formula & symmetry & case & functional & calculated bandgap energy [eV] \\
\hline
(10-10) InSbTe$_{2}$ surface & R-3m & d$_{slab}$ = 5.1 Å & HISS & 0.0 \\
AgHS & Ama2 & - & TPSS & 1.1 \\
TaCrAlC & P-6m2 & - & r²SCAN+rVV10 & 0.0 \\
CuIrS$_{2}$ (copper iridium sulfide) & P2$_{1}$/m & - & vdW-DF2 & 0.8 \\